DFT results

* CaCl2, sheet, two layers, parallel, Cl over Ca: PBEsol+D3(BJ) calculated smallest direct gap 5.788 eV
* PtSSe, ultrathin sheet, parallel-stacked bilayer, S on top of Se: HSE06 calculated smallest direct gap 1.609 eV
* tin(IV) selenide, ultrathin sheet, parallel-stacked bilayer, Se on top of Sn: r²SCAN calculated smallest direct gap 1.192 eV
* tungsten telluride, ultrathin sheet, two monolayers stacked with a 180° twist, tellurium above tungsten: rev-vdW-DF2 calculated smallest direct gap 1.063 eV
* GeSb2S4, ultrathin sheet: LDA (remark: doubtful: the gap is so narrow that the bands may be crossed or inverted) calculated smallest direct gap 0.376 eV
* WSeTe, ultrathin sheet, bilayer, one layer rotated by 180°, Se at the hollow site: HSE03 calculated smallest direct gap 1.034 eV
* BiSbSeTe2, ultrathin sheet, two monolayers stacked with a 180° twist, tellurium above selenium: LDA calculated smallest direct gap 0.467 eV
* Hf2N2IBr, ultrathin sheet, parallel-stacked bilayer, I on top of Hf: HSE06@PBE calculated smallest direct gap 2.806 eV